DFT results

stenonite (Sr₂Al(CO₃)F₅) was studied in r2SCAN, where its rms displacement of Sr along the a axis at 298 K equals 0.089 angstrom, its square root of the b-axis mean-square displacement of Sr at 298 K equals 0.092 angstrom, its u_rms,∥c(Sr, 298 K) equals 0.087 angstrom, its rms displacement of Al along the a axis at 298 K equals 0.079 angstrom, its square root of the b-axis mean-square displacement of Al at 298 K equals 0.090 angstrom and its u_rms,∥c(Al, 298 K) equals 0.073 angstrom.

Sc₃SbTe₂ [Immm] was studied in r2SCAN+rVV10, where its theoretical energy gap equals 0.00 eV.

Within r2SCAN+U, BaNi(SeO₄)₂ [R3̄] (at 600 kelvin) is found to have a median mean free path (MFP) of heat-conducting phonons of 6.0 nm, a median group velocity vg of the heat carriers of 2.1 km s⁻¹ and a median relaxation time of heat-carrying phonons of 2.2 ps.

Within r2SCAN, YCo₄B₄ [P4₂/nmc] is found to have a phonon cut-off frequency ν_max of 819 cm-1, a phonon band centre of 354 cm-1, a Debye temperature θD from the average phonon frequency of 680 K, a width of the largest phonon bandgap of 202 cm-1, a ZPE of 65.9 meV/atom and an isochoric specific heat capacity (298 K) of 0.471 kJ/(kg K).

DyAgTe2 [P-421m] was studied in r2SCAN+rVV10 and r2SCAN, where its wavenumber ν̃ of the most intense IR line equals 145 cm-1, its integrated molar absorption coefficient of the strongest IR band equals 273 km/mol, its total intensity of the IR-active modes equals 736 km/mol and its highest longitudinal-optic (LO) polar mode frequency equals 171 cm-1.

Ba₃Tm₂O₅Cl₂ [I4/mmm] was studied in r2SCAN (remark: without LO-TO splitting), where its ω_max(Γ) equals 705 cm-1.

Within r2SCAN+U, LiCaNiF6 [P-31c] (at 300 K) is found to have a cutoff frequency for 50% of the phonon heat transport in 100 nm grains of 69 cm-1 and a cutoff frequency for 90% of the phonon heat transport in 100 nm grains of 207 cm-1.

AlAsO₄ [I4̄] was studied in r2SCAN, where its low-frequency dielectric constant equals 4.0.